Computed values

Calculations on Ga₂Se₅ (I4/m) with HLE17 yield a harmonic average of the effective mass of holes over crystal directions of 0.876 m_e. Calculations on ordered Sc₀.₅In₀.₅N (P3̄m1) with LDA yield a harmonic average of the effective mass of holes over crystal directions of 0.412 m_e. With TPSS, we obtain for ordered Mg₀.₅Hg₀.₅S (Pmn2₁) a harmonic average of the effective mass of holes over crystal directions of 0.960 m_e. With BEEF-vdW, we obtain for Sn₂Pb₃S₂Te₃ (Cm) a harmonic average of the effective mass of holes over crystal directions of 0.186 m_e. With AK13, we obtain for AgLiCdSiS4 (I-4) a harmonic average of the effective mass of holes over crystal directions of 1.584 m_e. Calculations on K₂SrOsO₆ (Fm3̄m) with PBEsol (remark: doubtful) yield a harmonic average of the effective mass of holes over crystal directions of 2.703 m_e. With r2SCAN, we obtain for Zn₃Si₂GeP₆ (C2) a harmonic average of the effective mass of holes over crystal directions of 0.267 m_e, an ω_max(Γ) of the simulation cell of 493.6 cm-1 and an alloy formation enthalpy from the P4̄m2 parent compounds ZnGeP₂ and ZnSiP₂ of -0.539 meV atom⁻¹. Calculations on AgInSTe (Cc) with vdW-DF-C09 (remark: doubtful: the gap is so narrow that the bands may be inverted) yield a harmonic average of the effective mass of holes over crystal directions of 0.123 m_e. With mTASK, we obtain for KMg₄Sb₃ (R3̄m) a harmonic average of the effective mass of holes over crystal directions of 0.406 m_e. Calculations on RbBeBr₃ (Cmc2₁) with r2SCAN yield a harmonic average of the effective mass of holes over crystal directions of 1.572 m_e and an ω_max(Γ) of the simulation cell of 542.8 cm-1. Calculations on ordered K₂Te₀.₅Se₀.₅ (P4/mmm) with r2SCAN (remark: doubtful) yield a harmonic average of the effective mass of holes over crystal directions of 2.522 m_e. Calculations on InGa₃Al₂N₆ (Cm) with PBEsol+D3 yield a harmonic average of the effective mass of holes over crystal directions of 0.483 m_e. With PBEsol, we obtain for Ag₂NaTa₃O₉ (P3̄m1) a harmonic average of the effective mass of holes over crystal directions of 1.759 m_e. With AK13, we obtain for NaSbS2 (Pm) a harmonic average of the effective mass of holes over crystal directions of 0.140 m_e. Calculations on CsHSe (I4mm) with r2SCAN+rVV10 (remark: doubtful) yield a harmonic average of the effective mass of holes over crystal directions of 1.194 m_e. Calculations on AuAsO₂ (P2₁/m) with PBEsol yield a harmonic average of the effective mass of holes over crystal directions of 0.973 m_e, a G_Hill of 17.07 GPa, an E_Hill of 44.74 GPa, an ω_max(Γ) of the simulation cell of 637.5 cm-1, an isotropic Poisson ratio (VRH) of 0.311 and a polycrystalline longitudinal sound velocity of 2.669 km/s. Calculations on Mg3SSeTe (Cm) with PBEsol yield a harmonic average of the effective mass of holes over crystal directions of 0.677 m_e, a G_Hill of 14.69 GPa, an E_Hill of 39.82 GPa, an isotropic Poisson ratio (VRH) of 0.356 and a polycrystalline longitudinal sound velocity of 4.531 km/s. With r2SCAN, we obtain for Pb2Zn2S3Te (Pm) a harmonic average of the effective mass of holes over crystal directions of 0.811 m_e. With PBEsol, we obtain for ZnAlSiN3 (P21) a harmonic average of the effective mass of holes over crystal directions of 1.162 m_e, a G_Hill of 116.8 GPa, an E_Hill of 294.3 GPa, an isotropic Poisson ratio (VRH) of 0.260 and a polycrystalline longitudinal sound velocity of 9.101 km/s. Calculations on HfPt₂O₆ (P3̄1m) with r2SCAN (remark: doubtful) yield a harmonic average of the effective mass of holes over crystal directions of 2.155 m_e. Calculations on CsKNaLuF₆ (I4̄) with HISS+SOC (remark: doubtful) yield a harmonic average of the effective mass of holes over crystal directions of 5.894 m_e. With r2SCAN+D3(BJ)-ATM, we obtain for C₂INO (P1̄) (remark: doubtful) a harmonic average of the effective mass of holes over crystal directions of 2.320 m_e. Calculations on ordered P₂Se₀.₅S₀.₅ (P1̄) with r2SCAN+rVV10 yield a harmonic average of the effective mass of holes over crystal directions of 0.542 m_e and an alloy formation enthalpy from the P21/m parent compounds P₂Se and P₂S of -1.690 meV atom⁻¹. Calculations on CsNaMg₂As₂ (P4mm) with r2SCAN yield a harmonic average of the effective mass of holes over crystal directions of 0.634 m_e.